DFT results

- cubic Mo3Ir in Pm-3n, Pd_Mo defect, 1 of 24 replaced: r2SCAN+SOC mean density of states in a window of roughly ±0.4 eV centred on EF 0.897 states/eV per atom
- Sc2NiAs in Amm2, (010) surface, 7.3 Å film: BEEF-vdW (remark: doubtful: it includes the strain energy of another functional's geometry) E_surf 1.58 J m⁻²
- tetragonal TiCo2Al2 in I4/mmm, H_i× defect, 25-atom supercell, elemental reference states: HSE06 hybrid DFT (remark: doubtful: it includes the strain energy of another functional's geometry) defect formation energy -0.33 eV
- hexagonal YIr2 in P6_3/mmc: HSE06 hybrid DFT mean density of states in a window of roughly ±0.4 eV centred on EF 0.394 states/eV per atom
- Au8Sb, (110)-oriented film, ~13 Å thick, outermost Au replaced by Ag: HSE06 hybrid DFT WF 4.14 eV
- rhombohedral Mg6In8Ga in R-3, V_In× defect (next to 1 Ga, 7 In and 5 Mg), supercell of 30 atoms: r2SCAN meta-GGA mean density of states in a window of roughly ±0.4 eV centred on EF 0.386 states/eV per atom
- Ba2Cu2O3 in C2/m, (100) surface, 19.4 Å film: r2SCAN meta-GGA ionisation energy 3.47 eV
- HfNbCS in P-6m2, (11-20) surface, 8.3 Å film: r2SCAN meta-GGA WF 3.71 eV
- tetragonal ordered YPt2In0.5Ga1.5 in P-4m2, V_Ga× defect (5-fold site), supercell of 30 atoms: HSE06 hybrid DFT mean density of states in a window of roughly ±0.4 eV centred on EF 0.378 states/eV per atom
- VMnFeGa in F-43m, (110) surface, 4.0 Å film: r2SCAN meta-GGA (remark: doubtful) net magnetization 0.85 μB/atom
- trigonal HfV8W3 in P3m1, Vac_W× defect (next to 3 Hf, 12 V and 1 W), 36-atom supercell, elemental reference states: mBEEF (remark: doubtful: it includes the strain energy of another functional's geometry) defect formation energy 5.84 eV
- monoclinic NbW2S5Te in Cm, ultrathin sheet, 1L: r2SCAN+D3(BJ) calculated band gap 0.00 eV
- monoclinic SrY2Ni4Ga2 in C2/m, (010) face, 4.1 Å thick: r2SCAN meta-GGA E_surf 1.32 J m⁻²
- wurtzite-stannite MgCu2SiSe4, Au_Cu defect, 1 of 8 replaced: HSE06 hybrid DFT calculated max. energy gap near EF 2.130 eV, calculated energy gap between occupied and unoccupied states 2.130 eV
- InGaSe2 in Pmm2, sheet, 2 layers: MACE-MPA-0+D3(BJ) (machine-learned potential) energy of cleavage 0.28 J m⁻²
- NiCu2Al2 in Cm, (010) surface, 5.3 Å film: r2SCAN+rVV10 (remark: doubtful) mean density of states in a window of roughly ±0.2 eV centred on EF 0.372 states/eV per atom